Simulation summary

We ran HSEsol on orthorhombic La$_2$In (Pnma) and found that its calculated band gap is 0.00 eV.

We ran PBEsol on a platinum-for-copper substitution ($\mathrm{Pt_{Cu}}$) in cubic TiNiCuZn (F$\bar{4}$3m) (1 of 8 replaced) and found that its ΔE$_{sub}$ is -1.37 eV.

We ran r2SCAN on a palladium-for-gold substitution ($\mathrm{Pd_{Au}}$) in tetragonal La$_2$AuIn$_8$ (P4/mmm) (1 of 4 replaced) and found that its DOS within ~0.4 eV of E$_F$ is 0.418 states/eV per atom.

When a (010)-oriented slab of LiFePb$_2$O$_6$ (≈8-Å-thick layer with the outermost Pb substituted by Zr, indices in the ordered crystal's lattice basis) is calculated with r2SCAN, the highest spin magnetic moment among all atomic sites is 3.289 Bohr magnetons.